First-principles data

In-Ga-Zn oxide (amorphous, 3:2:1 metal atomic ratio), In atom (bonded to 6 O; 2.42 Å from the defect) at an O vacancy (charge +2; the missing O was bonded to 3 In; nearest metals In at 2.0 Å, In at 2.3 Å, In at 2.4 Å, Ga at 3.1 Å and Ga at 3.4 Å); DFT (r2SCAN) (remark: such values missed their lab check, which had only other elements; a learned potential made the glass); quadrupole coupling C_Q of ¹¹⁵In 98 MHz; field-gradient asymmetry η 0.86
amorphous In-Ga-O with In:Ga = 2:1, In atom (bonded to 6 O at 2.09 to 2.27 Å), sample 4, generated by quenching, no defect introduced; r²SCAN with semicore states (remark: such values missed their lab check, which had only other elements; a learned potential made the glass); quadrupole coupling C_Q of ¹¹⁵In 225 MHz
amorphous In-Ga-O with In:Ga = 3:1, In atom (bonded to 5 O; to 6 O without the defect; 3.60 Å from the defect) at interstitial H (charge -1; as a hydroxyl; nearest metals In at 2.5 Å, In at 2.5 Å, In at 2.8 Å, In at 3.0 Å and In at 3.3 Å); LAK on r²SCAN geometries (remark: such values missed their lab check, which had only other elements; a learned potential made the glass; it may ionize in a larger cell; metals trap two of the electrons, and in HSE06 such forms are almost never as stable as charge +1; includes a lasting rearrangement of the glass; the sign means little, as η is near 1); quadrupole coupling C_Q of ¹¹⁵In 137 MHz
In-Ga-Zn oxide (amorphous, 5:1:3 metal atomic ratio), In atom (bonded to 5 O; 3.99 Å from the defect) (the lower in coupling of 2 such) at an O vacancy holding two H (charge 0; as two H on metals; the missing O was bonded to 2 In and 2 Zn; nearest metals In at 2.1 Å, Zn at 2.3 Å, In at 2.4 Å, Zn at 2.6 Å and Zn at 3.7 Å); HSE06 on r²SCAN geometries (remark: such values missed their lab check, which had only other elements; a learned potential made the glass); quadrupole coupling C_Q of ¹¹⁵In -170 MHz
amorphous In-Zn-O with In:Zn = 5:1, In atom (bonded to 5 O; 3.84 Å from the defect) at interstitial H (charge -1; as H on metal; nearest metals In at 1.8 Å, In at 1.9 Å, In at 3.0 Å, In at 3.5 Å and Zn at 3.6 Å); HSE06 on r²SCAN geometries (remark: such values missed their lab check, which had only other elements; a learned potential made the glass; usually not the lowest form at this charge; the sign means little, as η is near 1); quadrupole coupling C_Q of ¹¹⁵In 215 MHz
amorphous In-Ga-Zn oxide (In:Ga:Zn = 3:1:1), In atom (bonded to 5 O; 3.75 Å from the defect) at interstitial H (charge +1; as a hydroxyl; nearest metals Ga at 2.4 Å, Zn at 2.4 Å, Zn at 2.7 Å, In at 3.0 Å and In at 3.2 Å); HSE06 on r²SCAN geometries (remark: such values missed their lab check, which had only other elements; a learned potential made the glass); quadrupole coupling C_Q of ¹¹⁵In -147 MHz
In-Ga-Zn oxide (amorphous, 4:1:1 metal atomic ratio), In atom (bonded to 5 O; 2.43 Å from the defect) at interstitial H (charge -1; as a hydroxyl; nearest metals In at 2.4 Å, Ga at 2.5 Å, In at 2.5 Å, In at 2.6 Å and Zn at 2.7 Å); LAK on r²SCAN geometries (remark: such values missed their lab check, which had only other elements; a learned potential made the glass; it may ionize in a larger cell; metals trap two of the electrons, and in HSE06 such forms are almost never as stable as charge +1; includes a lasting rearrangement of the glass); quadrupole coupling C_Q of ¹¹⁵In -174 MHz
amorphous In-Zn-O with In:Zn = 2:1, In atom (bonded to 5 O; 3.53 Å from the defect) at an O vacancy holding one H (charge -1; as H on metal; the missing O was bonded to 3 In and 1 Zn; nearest metals In at 1.8 Å, In at 2.3 Å, Zn at 2.7 Å, In at 3.7 Å and In at 3.8 Å); DFT (r2SCAN) (remark: such values missed their lab check, which had only other elements; a learned potential made the glass; it may ionize in a larger cell; metals trap two of the electrons, and in HSE06 such forms are almost never as stable as charge +1; the sign means little, as η is near 1); quadrupole coupling C_Q of ¹¹⁵In -244 MHz; field-gradient asymmetry η 0.97
amorphous In-Ga-Zn oxide (In:Ga:Zn = 2:1:2), In atom (bonded to 5 O; 3.93 Å from the defect) at an O vacancy holding one H (charge -1; as H on metal; the missing O was bonded to 1 In, 1 Ga and 1 Zn; nearest metals Ga at 1.5 Å, Zn at 1.9 Å, In at 2.0 Å, Zn at 3.4 Å and Zn at 3.7 Å); DFT (r2SCAN) (remark: such values missed their lab check, which had only other elements; a learned potential made the glass; it may ionize in a larger cell; metals trap two of the electrons, and in HSE06 such forms are almost never as stable as charge +1); quadrupole coupling C_Q of ¹¹⁵In 79 MHz; field-gradient asymmetry η 0.72
amorphous In-Ga-Zn oxide (In:Ga:Zn = 2:1:3), In atom (bonded to 5 O at 2.06 to 2.37 Å), defect-free, quenched sample 3; r²SCAN with semicore states (remark: such values missed their lab check, which had only other elements; a learned potential made the glass); quadrupole coupling C_Q of ¹¹⁵In 216 MHz
amorphous In-Zn-O with In:Zn = 1:5, In atom (bonded to 6 O at 2.08 to 2.36 Å), sample 5, generated by quenching, no defect introduced; LAK on r²SCAN geometries (remark: such values missed their lab check, which had only other elements; a learned potential made the glass); quadrupole coupling C_Q of ¹¹⁵In 187 MHz
In-Ga-Zn oxide (amorphous, 2:3:1 metal atomic ratio), In atom (bonded to 5 O at 2.01 to 2.43 Å), sample 6, generated by quenching, no defect introduced; r²SCAN with semicore states (remark: such values missed their lab check, which had only other elements; a learned potential made the glass; the sign means little, as η is near 1); quadrupole coupling C_Q of ¹¹⁵In -456 MHz